Task: estimate the rev-vdW-DF2 result for H2O adsorbed on Ru(0001) precovered with 1.9 chd per nm² (1.59 nm² cell, chd: 1,3-cyclohexadiene).
Answer: d(O_ads–Ru_surf), shortest 2.39 angstrom and r(O–H) within the adsorbate 0.99 angstrom